Computed values

When Cu3SrO4 (Cmmm, orthorhombic) is calculated with r2SCAN+U, the gain of a spin spiral over the lowest collinear order is 0.2 meV per magnetic atom.
We ran r²SCAN on CdNa2K2P2 (R-3m, rhombohedral) and found that its formation energy is -0.4 eV/atom.